Compound	Symmetry	System	Method	Remark	Result
β-Ga2O3	-	Sr atom occupying a Ga lattice site (SrGa), Ga sublattice position coordinated by 6 O atoms, mean separation 2.00 Å, total spin magnetization 1 μB (charge state +2), 2 μB (charge state +1)	HSE06 hybrid DFT	the same atoms are lower as another defect; the spin is unsure; may be a broken-symmetry spin state; the carrier changes its orbital on the way; the host also self-traps holes; such barriers missed their lab check, and real ones can be far lower	classical hole trapping barrier from configuration-coordinate potential energy curves, defect charge +1 before capture 0.13 eV
m-HfO2	-	N-Ta pair (NO–TaHf), O sublattice position coordinated by 4 Hf atoms, mean separation 2.20 Å, total spin magnetization 0 μB (charge state 0), 1 μB (charge state -1)	r2SCAN meta-GGA	from an extrapolated curve; such barriers missed their lab check, and real ones can be far lower	classical e⁻ capture barrier (CCD curve crossing, q_initial = 0) 0.06 eV; Eb (Marcus), electron capture, q = 0 0.06 eV
2H-MoS2	No. 194	H interstitial (H_i), net spin moment: 1 μB for charge 0, 0 μB for charge -1	DD-r2SCAN	from an extrapolated curve; such barriers missed their lab check, and real ones can be far lower	classical e⁻ capture barrier (CCD curve crossing, q_initial = 0) 0.04 eV
AlN	-	S-vacancy pair (SN–VAl), net spin moment: 1 μB for charge -1, 0 μB for charge -2	HSE06 hybrid DFT	the carrier changes its orbital on the way; such barriers missed their lab check, and real ones can be far lower	classical e⁻ capture barrier (CCD curve crossing, q_initial = -1) 1.65 eV; Eb (Marcus), electron capture, q = -1 1.78 eV; Eb (Marcus), hole capture, q = -2 0.93 eV
tetragonal rutile SnO2	-	Co atom occupying a Sn lattice site (CoSn), net magnetization 3 μB (q = 0), 4 μB (q = -1), metastable geometry for q = 0	r2SCAN meta-GGA	a lower electronic state was found; such barriers missed their lab check, and real ones can be far lower	classical e⁻ capture barrier (CCD curve crossing, q_initial = 0) 0.01 eV; Eb (Marcus), electron capture, q = 0 0.02 eV; classical hole trapping barrier from configuration-coordinate potential energy curves, defect charge -1 before capture 0.00 eV; Eb (Marcus), hole capture, q = -1 0.00 eV
4H-SiC	P63mc	interstitial C next to interstitial H, net spin 1 μB at charge 0 and 0 μB at charge -1, in a metastable form at charge -1	DD-r2SCAN	such barriers missed their lab check, and real ones can be far lower	classical e⁻ capture barrier (CCD curve crossing, q_initial = 0) 0.05 eV; Eb (Marcus), electron capture, q = 0 0.04 eV
ZrHfO4	No. 7	Si atom occupying a Hf lattice site (SiHf), net spin moment: 1 μB for charge +1, 0 μB for charge 0	r2SCAN meta-GGA	it has rearranged away from the named sites; the host also self-traps holes; from an extrapolated curve; such barriers missed their lab check, and real ones can be far lower	classical hole trapping barrier from configuration-coordinate potential energy curves, defect charge 0 before capture 0.13 eV; Eb (Marcus), hole capture, q = 0 0.16 eV
low quartz (SiO2)	-	F interstitial (F_i), net spin moment: 1 μB for charge 0, 0 μB for charge -1	HSE06 hybrid DFT	such barriers missed their lab check, and real ones can be far lower	classical hole trapping barrier from configuration-coordinate potential energy curves, defect charge -1 before capture 0.32 eV; Eb (Marcus), hole capture, q = -1 0.02 eV
zincblende ZnS	No. 216	Au atom occupying a Zn lattice site (AuZn), net spin moment: 2 μB for charge +1, 1 μB for charge 0	HISS	from an extrapolated curve; such barriers missed their lab check, and real ones can be far lower	classical hole trapping barrier from configuration-coordinate potential energy curves, defect charge 0 before capture 0.01 eV
C	No. 227	O-vacancy pair (OC–VC), net spin moment: 1 μB for charge +1, 2 μB for charge 0	r2SCAN meta-GGA	may be a broken-symmetry spin state; from an extrapolated curve; such barriers missed their lab check, and real ones can be far lower	classical hole trapping barrier from configuration-coordinate potential energy curves, defect charge 0 before capture 2.16 eV
hexagonal La2O3	-	Co atom occupying a La lattice site (CoLa), net magnetization 3 μB (q = -1), 2 μB (q = -2), metastable geometry for q = -1	r2SCAN meta-GGA	it has rearranged away from the named sites; a real capture probably passes through an excited state; such barriers missed their lab check, and real ones can be far lower	classical e⁻ capture barrier (CCD curve crossing, q_initial = -1) 0.10 eV; Eb (Marcus), electron capture, q = -1 0.07 eV
alpha-Al2O3	R-3c	Ge on Al's site next to a vacancy of O, net spin 0 μB at charge -1 and 1 μB at charge -2	HSE06 hybrid DFT	the carrier changes its orbital on the way; one vibration describes it poorly; such barriers missed their lab check, and real ones can be far lower	classical e⁻ capture barrier (CCD curve crossing, q_initial = -1) 0.07 eV; Eb (Marcus), electron capture, q = -1 0.02 eV
GaAs	-	Te-vacancy pair (TeAs–VGa), net spin moment: 2 μB for charge 0, 1 μB for charge -1	HSE06 hybrid DFT	from an extrapolated curve; such barriers missed their lab check, and real ones can be far lower	classical e⁻ capture barrier (CCD curve crossing, q_initial = 0) 0.92 eV; Eb (Marcus), electron capture, q = 0 1.34 eV; classical hole trapping barrier from configuration-coordinate potential energy curves, defect charge -1 before capture 0.07 eV; Eb (Marcus), hole capture, q = -1 0.04 eV
rutile GeO2	No. 136	Hg atom occupying a Ge lattice site (HgGe), net spin moment: 2 μB for charge 0, 1 μB for charge -1	DD-r2SCAN	from an extrapolated curve; such barriers missed their lab check, and real ones can be far lower	classical e⁻ capture barrier (CCD curve crossing, q_initial = 0) 0.95 eV
zincblende SiGe	-	C-vacancy pair (CSi–VGe), atomically ordered alloy, net magnetization 0 μB/cell (q = 0), 1 μB/cell (q = -1)	r2SCAN meta-GGA	the same atoms are lower as another defect; the spin is unsure; may be a broken-symmetry spin state; the carrier changes its orbital on the way; from an extrapolated curve; such barriers missed their lab check, and real ones can be far lower	classical e⁻ capture barrier (CCD curve crossing, q_initial = 0) 0.11 eV; Eb (Marcus), electron capture, q = 0 0.07 eV; Eb (Marcus), hole capture, q = -1 0.00 eV
monoclinic ZrO2	-	Ir atom occupying a Zr lattice site (IrZr), net spin moment: 2 μB for charge +1, 1 μB for charge 0	r2SCAN meta-GGA	the spin is unsure; from an extrapolated curve; such barriers missed their lab check, and real ones can be far lower	classical e⁻ capture barrier (CCD curve crossing, q_initial = +1) 1.67 eV
beta-Si3N4	-	Al-C pair (AlSi–CSi), net spin moment: 1 μB for charge -2, 0 μB for charge -3	DD-r2SCAN	the pair isn't bound at some charges; such barriers missed their lab check, and real ones can be far lower	classical e⁻ capture barrier (CCD curve crossing, q_initial = -2) 0.04 eV; Eb (Marcus), electron capture, q = -2 0.02 eV; Eb (Marcus), hole capture, q = -3 1.37 eV
InGaZnO4	P2/m	Al on Ga's site next to interstitial O, with its cations ordered, net spin 1 μB at charge +1 and 0 μB at charge 0	r2SCAN meta-GGA	one charge would lose its carrier to a band; from an extrapolated curve; such barriers missed their lab check, and real ones can be far lower	classical e⁻ capture barrier (CCD curve crossing, q_initial = +1) 0.11 eV; Eb (Marcus), electron capture, q = +1 0.25 eV; classical hole trapping barrier from configuration-coordinate potential energy curves, defect charge 0 before capture 0.28 eV; Eb (Marcus), hole capture, q = 0 0.32 eV
hafnon (HfSiO4)	-	Zn atom occupying a Hf lattice site (ZnHf), net spin moment: 2 μB for charge +2, 1 μB for charge +1	HSE06 hybrid DFT	the same atoms are lower as another defect; such barriers missed their lab check, and real ones can be far lower	classical hole trapping barrier from configuration-coordinate potential energy curves, defect charge +1 before capture 0.24 eV
c-BAs	-	copper replacing boron, net spin moment: 1 μB for charge -1, 0 μB for charge -2	HISS	from an extrapolated curve; such barriers missed their lab check, and real ones can be far lower	classical hole trapping barrier from configuration-coordinate potential energy curves, defect charge -2 before capture 2.05 eV
bixbyite In2O3	-	N-vacancy pair (NO–VO), net magnetization 0 μB (q = +3), 1 μB (q = +2), metastable geometry for q = +2	HSE06 hybrid DFT	one charge is never the lowest (negative U); the pair isn't bound at some charges; depends on the cell's size; from an extrapolated curve; such barriers missed their lab check, and real ones can be far lower	classical e⁻ capture barrier (CCD curve crossing, q_initial = +3) 0.00 eV; Eb (Marcus), electron capture, q = +3 0.00 eV
GaN	-	vacancy-F pair (Va_Ga–F_i), net spin moment: 1 μB for charge -1, 0 μB for charge -2	HISS	such barriers missed their lab check, and real ones can be far lower	classical e⁻ capture barrier (CCD curve crossing, q_initial = -1) 0.26 eV; Eb (Marcus), electron capture, q = -1 0.27 eV; Eb (Marcus), hole capture, q = -2 0.92 eV
Si	-	S-Sb pair (SSi–SbSi), net spin moment: 0 μB for charge +1, 1 μB for charge 0	DD-r2SCAN	it has rearranged away from the named sites; from an extrapolated curve; such barriers missed their lab check, and real ones can be far lower	classical e⁻ capture barrier (CCD curve crossing, q_initial = +1) 0.11 eV
CaF2	No. 225	O atom occupying a F lattice site (OF), net spin moment: 0 μB for charge +1, 1 μB for charge 0	r2SCAN meta-GGA	one vibration describes it poorly; such barriers missed their lab check, and real ones can be far lower	classical hole trapping barrier from configuration-coordinate potential energy curves, defect charge 0 before capture 0.62 eV